DFT results

Within hybrid DFT (HSE06), MgCd5Te6 [Cm] is found to have a calculated E_gap of 1.77 eV.
Within PET-MAD-S 1.6 (machine-learned potential), Pt2AuTe3 [P-3m1] is found to have an E_form of -0.28 eV atom⁻¹.
Within DFT (LDA), the Sc2Ni2In(100) surface [No. 127] (slab thickness = 3.5 Å) is found to have a calculated E_gap of 0.00 eV.
Within DFT (PBEsol), Au2Ag3 [C2/m] is found to have an atomic volume of 16.8 Å³ per atom.
Within MACE-MPA-0 (machine-learned potential), ordered B2CSe0.5S0.5 [No. 82] is found to have an atomic volume of 9.8 Å³ per atom.
Ti2NbMo3 [No. 5] was studied in DFT (r2SCAN), where its length of lattice vector a equals 4.383 Å, its unit-cell parameter b equals 13.82 Å and its cell parameter along the c axis equals 3.206 Å.
Within r²SCAN+rVV10, a mercury-for-cadmium substitution (HgCd) in ordered Cd0.5Zn0.5S0.25Se0.75 [No. 38] (site fraction 1/8) is found to have a substitution energy E_sub of 1.04 eV.
Within revM11, RbCrS2O8 [P-3] is found to have a calculated largest energy gap near the Fermi level of 10.95 eV, a calculated occupied-unoccupied gap of 10.95 eV and a maximum local spin moment of 2.908 μ_B.
The neutral oxygen interstitial (O_i) in Sr4Mg3 [No. 191] (42-atom cell, Mg-rich growth conditions) was studied in MACE-MPA-0 (machine-learned potential), where its formation energy E_f equals -5.57 eV.
Within DFT (PBEsol), a neutral Ir-on-Mg antisite in Mg3Y3IrCuZn [P3] (27-atom cell) is found to have a near-Fermi-level density of states (DOS, window half-width ≈ 0.4 eV) of 0.732 states/eV per atom.
Within r²SCAN+SOC, the Zr4NbC4(001) surface [No. 87] (slab thickness = 9.3 Å) is found to have a work function φ of 3.42 eV.
the Ga3B2P3Sb2(11-20) surface [No. 160] (slab thickness = 7.5 Å) was studied in DFT (LDA), where its electron affinity equals 4.41 eV.